{"compound": "Al4BSb5", "space_group": "No. 160", "method": "PET-OMAD-S (machine-learned potential)", "modulus of rigidity (Hill average) [GPa]": 28.98, "Hill Young's modulus EH [GPa]": 73.98, "second-order elastic constant C11 [GPa]": 93.42, "second-order elastic constant C12 [GPa]": 32.65, "second-order elastic constant C13 [GPa]": 32.79, "second-order elastic constant C33 [GPa]": 114.5}
{"compound": "Hg2CdS2Se", "space_group": "No. 5", "method": "PET-OMat-S+D3(BJ) (machine-learned potential)", "modulus of rigidity (Hill average) [GPa]": 15.75, "Hill Young's modulus EH [GPa]": 40.38, "Voigt-Reuss-Hill Poisson ratio ν_VRH": 0.282, "longitudinal sound speed in the polycrystalline material [km s⁻¹]": 2.618, "isotropic aggregate VS [km s⁻¹]": 1.442, "elastic Debye temperature θD [K]": 165.9}
{"compound": "YLaSbO2", "space_group": "No. 107", "method": "MACE-MPA-0 (machine-learned potential)", "modulus of rigidity (Hill average) [GPa]": 22.42, "Hill Young's modulus EH [GPa]": 61.13, "second-order elastic constant C11 [GPa]": 129.0, "second-order elastic constant C12 [GPa]": 82.68, "second-order elastic constant C13 [GPa]": 42.83, "second-order elastic constant C33 [GPa]": 98.04}
{"compound": "In3Ni3Rh3ScY2", "space_group": "No. 44", "method": "SevenNet-l3i5 (machine-learned potential)", "modulus of rigidity (Hill average) [GPa]": 27.29, "Hill Young's modulus EH [GPa]": 75.51, "highest zone-center phonon frequency of the computed cell [cm^-1]": 211.1, "Voigt-Reuss-Hill Poisson ratio ν_VRH": 0.384, "longitudinal sound speed in the polycrystalline material [km s⁻¹]": 4.173, "isotropic aggregate VS [km s⁻¹]": 1.813}
{"compound": "Al5As3Se3", "space_group": "Pmm2", "method": "PET-MAD-S 1.6 (machine-learned potential)", "modulus of rigidity (Hill average) [GPa]": 29.41, "Hill Young's modulus EH [GPa]": 73.58, "Voigt-Reuss-Hill Poisson ratio ν_VRH": 0.251, "longitudinal sound speed in the polycrystalline material [km s⁻¹]": 4.865, "isotropic aggregate VS [km s⁻¹]": 2.805, "elastic Debye temperature θD [K]": 321.0}
{"compound": "InKO2", "space_group": "No. 194", "method": "MACE-MPA-0 (machine-learned potential)", "modulus of rigidity (Hill average) [GPa]": 42.25, "Hill Young's modulus EH [GPa]": 107.9, "second-order elastic constant C11 [GPa]": 162.3, "second-order elastic constant C12 [GPa]": 63.52, "second-order elastic constant C13 [GPa]": 34.77, "second-order elastic constant C33 [GPa]": 140.5}
{"compound": "Lu3Si2N3O4", "space_group": "No. 119", "method": "MACE-MPA-0 (machine-learned potential)", "modulus of rigidity (Hill average) [GPa]": 118.8, "Hill Young's modulus EH [GPa]": 304.0, "second-order elastic constant C11 [GPa]": 361.4, "second-order elastic constant C12 [GPa]": 170.4, "second-order elastic constant C13 [GPa]": 180.6, "second-order elastic constant C33 [GPa]": 295.7}
{"compound": "Ba3Zn2P4", "space_group": "C2/m", "method": "MACE-MPA-0 (machine-learned potential)", "modulus of rigidity (Hill average) [GPa]": 26.96, "Hill Young's modulus EH [GPa]": 68.10, "Voigt-Reuss-Hill Poisson ratio ν_VRH": 0.263, "longitudinal sound speed in the polycrystalline material [km s⁻¹]": 4.229, "isotropic aggregate VS [km s⁻¹]": 2.398, "elastic Debye temperature θD [K]": 267.1}
{"compound": "CaRaBaSO6", "space_group": "No. 216", "method": "GGA-PBEsol", "modulus of rigidity (Hill average) [GPa]": 72.16, "Hill Young's modulus EH [GPa]": 182.4, "second-order elastic constant C11 [GPa]": 216.2, "second-order elastic constant C12 [GPa]": 84.94, "second-order elastic constant C44 [GPa]": 76.87}
{"compound": "SnHgAg2STe3", "space_group": "No. 8", "method": "r²SCAN", "modulus of rigidity (Hill average) [GPa]": 13.24, "Hill Young's modulus EH [GPa]": 35.80, "Voigt-Reuss-Hill Poisson ratio ν_VRH": 0.352, "longitudinal sound speed in the polycrystalline material [km s⁻¹]": 3.039, "isotropic aggregate VS [km s⁻¹]": 1.451, "elastic Debye temperature θD [K]": 154.1}
{"compound": "Lu2Se3", "space_group": "No. 12", "method": "PET-OMAD-S (machine-learned potential)", "modulus of rigidity (Hill average) [GPa]": 21.41, "Hill Young's modulus EH [GPa]": 53.03, "Voigt-Reuss-Hill Poisson ratio ν_VRH": 0.238, "longitudinal sound speed in the polycrystalline material [km s⁻¹]": 2.895, "isotropic aggregate VS [km s⁻¹]": 1.696, "elastic Debye temperature θD [K]": 188.5}
{"compound": "ordered Mg0.2Cd0.8S0.4Se0.6", "space_group": "No. 44", "method": "PET-OMat-S (machine-learned potential)", "modulus of rigidity (Hill average) [GPa]": 16.56, "Hill Young's modulus EH [GPa]": 44.55, "Voigt-Reuss-Hill Poisson ratio ν_VRH": 0.345, "longitudinal sound speed in the polycrystalline material [km s⁻¹]": 3.883, "isotropic aggregate VS [km s⁻¹]": 1.888, "elastic Debye temperature θD [K]": 208.7}
{"compound": "PbSn3La4O4", "space_group": "No. 107", "method": "MACE-MPA-0 (machine-learned potential)", "modulus of rigidity (Hill average) [GPa]": 17.52, "Hill Young's modulus EH [GPa]": 47.98, "highest zone-center phonon frequency of the computed cell [cm^-1]": 469.6, "mixing energy relative to LaSnO and LaPbO in the P4/nmm structure [meV per atom]": 3.076, "Voigt-Reuss-Hill Poisson ratio ν_VRH": 0.369}
{"compound": "Sr2TeBr2", "space_group": "No. 166", "method": "MACE-MPA-0+D3(BJ) (machine-learned potential)", "modulus of rigidity (Hill average) [GPa]": 6.86, "Hill Young's modulus EH [GPa]": 17.65, "second-order elastic constant C11 [GPa]": 37.33, "second-order elastic constant C12 [GPa]": 11.61, "second-order elastic constant C13 [GPa]": 8.80, "second-order elastic constant C33 [GPa]": 11.77}
{"compound": "Nb2W5", "space_group": "R-3m", "method": "PET-MAD-S 1.6 (machine-learned potential)", "modulus of rigidity (Hill average) [GPa]": 97.45, "Hill Young's modulus EH [GPa]": 251.0, "second-order elastic constant C11 [GPa]": 329.0, "second-order elastic constant C12 [GPa]": 132.7, "second-order elastic constant C13 [GPa]": 132.7, "second-order elastic constant C33 [GPa]": 322.6}
{"compound": "ScInN2", "space_group": "P3m1", "method": "GGA-PBEsol", "modulus of rigidity (Hill average) [GPa]": 47.11, "Hill Young's modulus EH [GPa]": 127.0, "second-order elastic constant C11 [GPa]": 225.8, "second-order elastic constant C12 [GPa]": 125.1, "second-order elastic constant C13 [GPa]": 107.1}
{"compound": "Ga2AlPSb2", "space_group": "P3m1", "method": "GGA-PBEsol", "modulus of rigidity (Hill average) [GPa]": 34.99, "Hill Young's modulus EH [GPa]": 88.08, "second-order elastic constant C11 [GPa]": 113.3, "second-order elastic constant C12 [GPa]": 37.56, "second-order elastic constant C13 [GPa]": 30.69, "second-order elastic constant C33 [GPa]": 122.7}
{"compound": "ordered Na0.25Li0.75Cl0.5I0.5", "space_group": "No. 5", "method": "GGA-PBEsol", "modulus of rigidity (Hill average) [GPa]": 4.01, "Hill Young's modulus EH [GPa]": 11.19, "highest zone-center phonon frequency of the computed cell [cm^-1]": 372.3, "mixing energy relative to Li2ClI and Na2ClI in the I-42d structure [meV per atom]": 1.141, "Voigt-Reuss-Hill Poisson ratio ν_VRH": 0.394, "longitudinal sound speed in the polycrystalline material [km s⁻¹]": 2.879}
{"compound": "Li2AgAsS4", "space_group": "I-42m", "method": "PET-OMat-S (machine-learned potential)", "modulus of rigidity (Hill average) [GPa]": 14.71, "Hill Young's modulus EH [GPa]": 38.87, "second-order elastic constant C11 [GPa]": 54.25, "second-order elastic constant C12 [GPa]": 35.13, "second-order elastic constant C13 [GPa]": 27.56, "second-order elastic constant C33 [GPa]": 42.53}
{"compound": "GaRb3F6", "space_group": "No. 2", "method": "PET-MAD-S 1.6+D3(BJ) (machine-learned potential)", "modulus of rigidity (Hill average) [GPa]": 8.60, "Hill Young's modulus EH [GPa]": 24.12, "Voigt-Reuss-Hill Poisson ratio ν_VRH": 0.402, "longitudinal sound speed in the polycrystalline material [km s⁻¹]": 3.568, "isotropic aggregate VS [km s⁻¹]": 1.446, "elastic Debye temperature θD [K]": 186.8}
{"compound": "RbClF", "space_group": "No. 139", "method": "PET-MAD-S 1.6 (machine-learned potential)", "modulus of rigidity (Hill average) [GPa]": 7.08, "Hill Young's modulus EH [GPa]": 19.29, "second-order elastic constant C11 [GPa]": 36.91, "second-order elastic constant C12 [GPa]": 19.34, "second-order elastic constant C13 [GPa]": 10.11, "second-order elastic constant C33 [GPa]": 59.58}
{"compound": "AlAgGeS4", "space_group": "No. 82", "method": "PET-OMAD-S (machine-learned potential)", "modulus of rigidity (Hill average) [GPa]": 19.07, "Hill Young's modulus EH [GPa]": 49.22, "second-order elastic constant C11 [GPa]": 54.81, "second-order elastic constant C12 [GPa]": 21.69, "second-order elastic constant C13 [GPa]": 36.44, "second-order elastic constant C33 [GPa]": 62.85}
{"compound": "LaPdZn2", "space_group": "R3m", "method": "SevenNet-l3i5 (machine-learned potential)", "modulus of rigidity (Hill average) [GPa]": 15.32, "Hill Young's modulus EH [GPa]": 42.80, "second-order elastic constant C11 [GPa]": 97.13, "second-order elastic constant C12 [GPa]": 62.48, "second-order elastic constant C13 [GPa]": 54.63, "second-order elastic constant C33 [GPa]": 89.13}
{"compound": "In2BiSbO8", "space_group": "Immm", "method": "MACE-MPA-0 (machine-learned potential)", "modulus of rigidity (Hill average) [GPa]": 63.72, "Hill Young's modulus EH [GPa]": 166.4, "Voigt-Reuss-Hill Poisson ratio ν_VRH": 0.306, "longitudinal sound speed in the polycrystalline material [km s⁻¹]": 5.653, "isotropic aggregate VS [km s⁻¹]": 2.991, "elastic Debye temperature θD [K]": 419.3}